Calculated properties

Within r²SCAN, MnFeIn2O6 (space group P21/c) is found to have a volume of 10.8 Å^3/atom.

Within r2SCAN+U+rVV10, Mn2WO7 (space group P3) is found to have a volume of 10.0 Å^3/atom.